Simulation summary

According to r2SCAN meta-GGA, Zr9O2N4 [P-3c1, No. 165] has an electron phonon coupling lambda of 0.42, a three lowest branches share of lambda of 5 %, a superconducting temperature of 0.71 K, a superconducting temperature anisotropic of 0.69 K, a superconducting temperature by McMillan's formula of 0.82 K and a superconducting temperature by Allen and Dynes formula of 0.83 K. At the r2SCAN meta-GGA level, La2OSeF2 [R-3m, No. 166] shows a strongest Raman line of 315 cm-1, a strongest Raman line percent of area of 27, a strongest Raman line efficiency of 130 ×10⁻⁹ per cm per sr, a total Raman efficiency of 460 ×10⁻⁹ per cm per sr and a mean electronic permittivity of 4.55. At the r2SCAN meta-GGA level, Ni3PdSi4 [P21/m, No. 11] shows a mean phonon frequency (Ni) of 202 cm-1, a mean phonon frequency (Pd) of 156 cm-1 and a mean phonon frequency (Si) of 301 cm-1. According to r2SCAN with spin–orbit coupling, electrons in BaSi2O5 [Pnma, No. 62] has a highest power factor over relaxation time (300 K) of 2.9 ×10¹⁰ W/(m K² s), a highest power factor over relaxation time (600 K) of 8.4 ×10¹⁰ W/(m K² s) and a highest power factor over relaxation time (900 K) of 15 ×10¹⁰ W/(m K² s).